lead selenite, 2D sheet by DFT (PBE) → IP 5.58 eV
InGe2SbS5, sheet by DFT (PBEsol) (remark: doubtful) → IP 5.57 eV
gallium selenide, 2D sheet, εxx = +1.5%, other strain components zero, x ∥ shortest lattice vector by DFT (PBEsol) → IP 5.84 eV
BiSBr, sheet by HSEsol → IP 7.11 eV
ordered In0.5Ga0.5S0.5Se0.5, 2D sheet by hybrid DFT (HSE06) → IP 6.51 eV
Sn2NBr, 2D sheet, uniaxial strain εyy = +1.6%, y in-plane and ⊥ shortest lattice vector by PW91 → IP 5.51 eV
Sn3Se4S2, 2D sheet by HSE06@PBE → IP 6.78 eV
LaTe2I2, 2D sheet by DFT (PBEsol) → IP 5.70 eV
MgAl2H8, sheet, +0.5% biaxial strain in its plane by hybrid DFT (HSE06) → IP 8.69 eV
molybdenum disulfide, 2D sheet by DFT (PBEsol) → IP 5.97 eV
ordered ZrAsCl0.5Br0.5, 2D sheet by DFT (PBE) (remark: doubtful) → IP 5.03 eV
CrPCl, 2D sheet by DFT (PBEsol) (remark: doubtful) → IP 6.11 eV
InTe, sheet by LAK → IP 5.57 eV
SnBiSbTe4, 2D sheet by DFT-LDA → IP 5.12 eV
SnO, sheet, +1.6% uniaxial strain in its plane, at right angles to a shortest lattice vector by DFT (PBEsol) → IP 5.50 eV
Zr3SnS8, 2D sheet by DFT (r2SCAN) → IP 6.92 eV
germanium carbide, 2D sheet, εxx = +1.6%, other strain components zero, x ∥ shortest lattice vector by DFT (PBEsol) → IP 4.94 eV
germanium monosulfide, 2D sheet, lattice parameters set to SnS values by DFT (r2SCAN) (remark: doubtful: it relaxed to a cell whose proportions differ from the given one's by over 8%) → IP 5.43 eV
hafnium diselenide, 2D sheet by DFT (PBEsol) → IP 5.46 eV
germanium phosphide, 2D sheet, -2.4% in-plane biaxial strain by PW91 → IP 5.43 eV
gallium(II) sulfide, 2D sheet, lattice parameters set to GaSe values by PBE+D3(BJ) → IP 6.09 eV
ordered W0.5Mo0.5O3, 2D sheet, +4.5% in-plane biaxial strain by HSE06@PBE (remark: doubtful) → IP 10.20 eV
BiSbTe3, sheet by TPSS → IP 5.16 eV
ordered Sn0.5Ge0.5Sb2Te4, 2D sheet, uniaxial strain εyy = +1.6%, y in-plane and ⊥ shortest lattice vector by hybrid DFT (HSE06) (remark: doubtful: the k-points may have missed a band edge, or a crossing of bands) → IP 5.38 eV